Calculated properties

| Compound | Symmetry | Case | Method | Remark | Highest-frequency Γ mode without LO–TO splitting [cm⁻¹] |
|---|---|---|---|---|---|
| Pb3Zn5S6Te2 | P3m1 | - | PET-OMAD-S (machine-learned potential) | without LO-TO splitting | 323 |
| Al2B4PAs5 | Cm | - | SevenNet-l3i5 (machine-learned potential) | without LO-TO splitting | 691 |
| BaZnCdGa2 | Imm2 | - | DFT (PBEsol) | without LO-TO splitting | 175 |
| Kr | P63/mmc | +1% uniaxial deformation along [1-100] | SevenNet-0+D3(BJ) (machine-learned potential) | without LO-TO splitting | 45 |
| LaCuGe | P-6m2 | - | MACE-MPA-0 (machine-learned potential) | without LO-TO splitting | 180 |
| CaPtPd2 | P4/mmm | - | PET-OMat-S (machine-learned potential) | without LO-TO splitting | 229 |
| Tl3ClBr2 | P-3m1 | - | HSEsol+SOC | without LO-TO splitting | 136 |
| NiCo3Ge3Si | R3 | - | PET-OMat-S (machine-learned potential) | without LO-TO splitting | 360 |
| C13H6F4O4Te | P212121 | - | r²SCAN+D3(BJ) | without LO-TO splitting | 3248 |
| BaSrAl4O8 | P-31m | - | SG4 | without LO-TO splitting | 930 |
| Pd5In2 | Cccm | - | PET-OMat-S (machine-learned potential) | without LO-TO splitting | 201 |
| CsCN | Pmmn | - | vdW-DF3-opt1 | without LO-TO splitting | 2072 |